Simulation summary

Task: estimate the anisotropic Eliashberg theory in r2SCAN result for ZrTi₅C₃ [#12].
Answer: anisotropic Migdal–Eliashberg critical temperature Tc calculated with r²SCAN 0.4 K